{"compound": "Mg2IrCu3", "space_group": "R-3m", "system": "pair: Cu Ir", "method": "a learned potential", "minimum MLIP antisite pair formation energy (cells relaxed with the MLIP, not with DFT) [eV]": 0.41, "E(lowest other ordering) − E(crystal) from an ML potential (ML-relaxed cells without DFT relaxation, smallest cells only unless clearly negative in another) [meV/atom]": 20}
{"compound": "CaBi2Se4", "space_group": "R-3m", "system": "pair: Bi Ca", "method": "a learned potential", "minimum MLIP antisite pair formation energy (cells relaxed with the MLIP, not with DFT) [eV]": -0.10, "E(lowest other ordering) − E(crystal) from an ML potential (ML-relaxed cells without DFT relaxation, smallest cells only unless clearly negative in another) [meV/atom]": -4}